## tetragonal LaMgAsO [P4/nmm]
PBEsol results
remark: doubtful
hole conductivity effective mass (directional harmonic mean): 0.426 m_0

## tetragonal WZnAl2 [I-4m2]
LDA+SOC results
near-Fermi-level density of states (DOS, window half-width ≈ 0.2 eV): 0.131 states/eV per atom

## tetragonal Na2MgGeTe4 [I-42m]
PBEsol results
GH: 8.59 GPa
Young's modulus (Voigt–Reuss–Hill average): 23.01 GPa
elastic constant C11: 29.41 GPa
elastic constant C12: 23.67 GPa
elastic constant C13: 12.69 GPa
elastic constant C33: 61.04 GPa

## tetragonal BaNi2P2 [I4/mmm]
vdW-DF results
V/N: 19.4 Å³/atom

## InGaAl2Sb4 [P-4m2]
LDA results
remark: doubtful: it includes the strain energy of another functional's geometry
formation energy per atom: -0.12 eV/atom

## trigonal VMoSe3Te [P3m1]
vdW-DF2 results
net magnetization: 0.17 μB/atom

## SrZn2F6 [C2/m], +2.4% biaxial strain in the (001) plane
r2SCAN results
total energy per atom referenced to zero strain: 4.540 meV per atom
mean in-plane stress σ∥ (positive = tensile): 2.020 GPa

## InTiPt6 [P4/mmm]
LDA results
near-Fermi-level density of states (DOS, window half-width ≈ 0.2 eV): 0.514 states/eV per atom